Computed values

Zr3Si3N8 (R3, rhombohedral)
functional: DFT (PBE)
hole mass (harmonic mean over directions): 1.536 m_e